According to MS2, MoV3O8 (C2/m, no. 12) (remark: doubtful: it includes the strain energy of another functional's geometry) has a heat of formation of -2.42 eV atom⁻¹. According to HSE06, Ge2ZrO6 (Immm) has a computed Eg^dir of 2.555 eV.